First-principles data

- Ge64 Ni1 (R3̄m, No. 166), point defect Caᵢ: DFT-r2SCAN binding energy of one added Ca atom -1.21 eV, voltage for one added Ca atom -0.61 V, volume that one added Ca atom takes up 32.2 Å³, change of the cell's net moment with one Ca atom added 0.00 μB